Calculated properties

crystal  symmetry  case  method  remark  surface energy γ [J m-2]
Zr5Te4  I4/m  (101) facet, 3.6 Å thick film  r²SCAN  -  1.06
LaAuAs  P63/mmc  (11-20) facet, 6.6 Å thick film  r²SCAN  -  0.87
YBiV2O8  I-4m2  (100) surface, 3.6 Å film  HSE12+SOC  doubtful: it includes the strain energy of another functional's geometry  0.47
TiRuO3  P21/m  (110) facet, 10.8 Å thick film  rev-vdW-DF2  doubtful: it includes the strain energy of another functional's geometry  1.21
Y2AsSb  P63/mmc  (11-20) facet, 6.2 Å thick film  HSE06  doubtful: it includes the strain energy of another functional's geometry  1.22
SrO2  C2/c  (010) surface, 5.7 Å film  HSE06  -  1.12
AgSbTe2 (silver antimony ditelluride)  C2/m  (010) facet, 8.6 Å thick film  r²SCAN  -  0.31
Zr2AlN  R-3m  (11-20) facet, 8.0 Å thick film  optB88-vdW  doubtful: it includes the strain energy of another functional's geometry  2.06
KSnF3 (potassium trifluorostannate(II))  R-3  (10-11) facet, 10.7 Å thick film  LDA  doubtful: it includes the strain energy of another functional's geometry  0.46
InTeS2  R-3m  (10-10) facet, 6.5 Å thick film  HSE06  doubtful: it includes the strain energy of another functional's geometry  0.36
Bi2CuO4 (bismuth cuprate)  I4/mmm  (100) facet, 5.9 Å thick film  HSE06  doubtful: it includes the strain energy of another functional's geometry  0.71
BaMgH4  Cmcm  (110) surface, 11.8 Å film  PET-OMAD-S (machine-learned potential)  -  0.57
CsReCl6  R-3  (11-20) facet, 14.0 Å thick film  PBEsol  -  0.05
ZnSi2O5  Cmcm  (001) facet, 4.9 Å thick film  MACE-MPA-0+D3(BJ) (machine-learned potential)  -  0.86
CsF2  I4/mmm  (001) facet, 7.1 Å thick film  HSE06  doubtful: it includes the strain energy of another functional's geometry  0.22
Y3Sb2Se  P-3m1  (11-20) facet, 4.2 Å thick film  PBEsol  -  0.98